First-principles data

DFT-r2SCAN run on Ti at the Rh(111)/TaN(0001) coincidence interface with N-terminated WC-type TaN, one solute atom per 1.00 nm², matched at 16:13 surface cells, rotated by 13.9°, TaN strained by 1.5% and 1.5% (remark: not checked against measurements; an idealized interface, with no sites tried inside the TaN; the host has moments that may be an artifact; the fracture surfaces are metastable) finished: free-surface segregation energy in rhodium, solute on the Rh fracture surface, referenced to a bulk substitutional site (negative if bound) = -0.30 eV